crystal & symmetry & method & softest optical mode frequency at q = 0 (negative if unstable) [cm-1] \\
\hline
HfWAlC & P-6m2 & PET-OMAD-S (machine-learned potential) & 57.85 \\